At the PBEsol+DMFT level, Nb4SiC2 [Cmcm] shows a largest lasting moment of a d shell in the paramagnet of 0.071 μB and a largest instantaneous moment of a d shell of 1.688 μB.
At the PBEsol+DMFT level, a neutral Ba vacancy (site 1 of 2) in LiBa3Ru2O9 [P-3m1] (30-atom cell) shows a largest lasting moment of a d shell in the paramagnet of 1.217 μB and a largest instantaneous moment of a d shell of 2.005 μB.
At the PBEsol+DMFT level, MnFe2Pt8 [C2/m] shows a largest lasting moment of a d shell in the paramagnet of 3.936 μB and a largest instantaneous moment of a d shell of 4.043 μB.
According to PBEsol+DMFT, wolframite-type NiMoO4 [P2/c] (remark: not the ground state) has a largest lasting moment of a d shell in the paramagnet of 1.780 μB and a largest instantaneous moment of a d shell of 1.849 μB.